Computed values

With r²SCAN, we obtain for the Σ25 (534)[11-2] symmetric tilt grain boundary in bcc W a minimum W-W distance of 2.52 Å.